DFT-LDA predicts that Ge1 Mg1 O3 S1 Zn2 (Pmm2) (remark: doubtful: the cell and its end members may not have kept one structure) has an energy of mixing from MgGeZn2O4 and MgGeZn2S4 in the Pmm2 structure of 35.78 meV/atom.